[HSE06] a Ga vacancy with added 3 H near the interface of amorphous SiO2 on amorphous InGaZnO4 (model 2), 2.4 Å into the amorphous InGaZnO4 from interface 1 (remark: one site in one model; one charge is only metastable; the glass itself may hold the carrier; includes a wider rearrangement of the stack; this method missed its lab check): (+1/0) charge transition level above the VBM of amorphous InGaZnO4 = -0.01 eV
[r²SCAN] V_O near the a-Al2O3/a-InGaZnO4 interface, d_int = 1.2 Å (in a-Al2O3, from interface #1) (remark: one site in one model; one charge is only metastable; includes a wider rearrangement of the stack; a lower structure may be missing; the same calculation in HSE06 missed its lab check): (+2/+1) charge transition level above the VBM of amorphous InGaZnO4 = 3.09 eV, (+2/0) charge transition level above the VBM of amorphous InGaZnO4 = 2.30 eV